MS2 gives rocksalt PbTe a calculated E_g (direct) of 0.729 eV. Experiment gives it a smallest direct gap of 0.32 eV (rocksalt, 300 K, direct).

r2SCAN predicts that Pt2AgZn (Pmmm) has a mean atomic volume of 15.2 Å^3/atom.

PBE gives AuAg9In2 (Cmmm) (+1.12% shear strain between [001] and [010]) a ⟨d_NN⟩ of 2.931 Å, a d_min(Ag–first shell) of 2.909 Å and a distance from Ag to its farthest first-shell neighbor of 3.044 Å.

LDA predicts that a sheet of GeSSe has a frequency of the lowest Γ-point optical mode (negative values denote imaginary frequencies) of 97.06 cm-1.

MACE-MPA-0 (machine-learned potential) gives PdIn2Zn (Pmm2) (remark: without LO-TO splitting) a highest optical phonon frequency at Γ of 159 cm-1.

PBEsol predicts that In4PAs2Sb (Amm2) (+1.6% uniaxial strain along [010], other dimensions held) has a calculated VBM–CBM gap of 0.00 eV.

EAM (force field) predicts that L12-ordered Fe3Pt has a frequency of the lowest Γ-point optical mode (negative values denote imaginary frequencies) of 144.6 cm-1.

MACE-MPA-0 (machine-learned potential) predicts that FeCo2Ni (P3m1) has a frequency of the lowest Γ-point optical mode (negative values denote imaginary frequencies) of 85.55 cm-1.

PBE0@PBE predicts that ordered ZrSe0.75S1.25 (Cm) has a calculated VBM–CBM gap of 1.94 eV.

r2SCAN predicts that SrCo2P2O8 (P-1) has a total magnetic moment per atom of 0.23 μB per atom.

r2SCAN gives Au2Sn (P63/mmc) (remark: doubtful: it includes the strain energy of another functional's geometry) a formation energy of 0.04 eV atom⁻¹.

PBE0@PBE gives Ga2AlAs3 (P3m1) a calculated VBM–CBM gap of 1.88 eV.